Calculated properties

Calculations on amorphous Zn45Si30W14In11 oxide with r²SCAN with HSE06's shift (remark: a learned potential made the glass) yield a computed Tauc gap energy E_T of 4.38 eV and an index of refraction at 633 nm of 1.807.
With r²SCAN with HSE06's shift, we obtain for amorphous hafnium silicon aluminum oxynitride (Hf0.71Si0.2Al0.09O0.782N0.782) (remark: a learned potential made the glass) a computed Tauc gap energy E_T of 3.50 eV and an index of refraction at 633 nm of 2.324.
With r²SCAN with HSE06's shift, we obtain for a-H0.43Si0.3N0.17O0.1 (ρ = 2.040 g/cm³) (remark: a learned potential made the glass; this method failed a lab check: refractive index) an index of refraction at 633 nm of 1.837.
Calculations on a-Si0.86B0.14O1.93 with r²SCAN+rVV10 (remark: a learned potential made the glass) yield a density of 2.174 g/cm3, an elastic modulus of 59.0 GPa, an average number of nearest neighbors per cation of 3.86, a bond length averaged over all bonds of 1.594 Å and an energy of formation ΔE_f of -2.92 eV per atom.
Calculations on amorphous Zn42Ge29W20Ga9 oxide with r²SCAN with HSE06's shift (remark: a learned potential made the glass) yield a computed Tauc gap energy E_T of 4.13 eV and an index of refraction at 633 nm of 1.879.
With r²SCAN+rVV10, we obtain for a-Si0.5Ca0.29B0.21O1.6 (remark: a learned potential made the glass) a density of 2.461 g/cm3, an elastic modulus of 51.4 GPa, an average number of nearest neighbors per cation of 4.39, a bond length averaged over all bonds of 1.894 Å and an energy of formation ΔE_f of -3.01 eV per atom.
With r²SCAN with HSE06's shift, we obtain for a-C-B-Si (7 at.% B and 5 at.% Si, balance C, ρ = 3.206 g/cm³) (remark: a learned potential made the glass; this method failed a lab check: refractive index) an index of refraction at 633 nm of 2.991.
With r²SCAN+rVV10, we obtain for a-La0.87Zr0.13O1.57 (remark: a learned potential made the glass) a density of 6.139 g/cm3, an elastic modulus of 72.5 GPa, an average number of nearest neighbors per cation of 6.44, a bond length averaged over all bonds of 2.419 Å and an energy of formation ΔE_f of -3.67 eV per atom.